{"compound": "Zr5Co4Cu", "space_group": "P4/mmm", "method": "PET-OMat-S (machine-learned potential)", "lowest optical phonon at the zone centre (negative if imaginary) [cm⁻¹]": 37.36}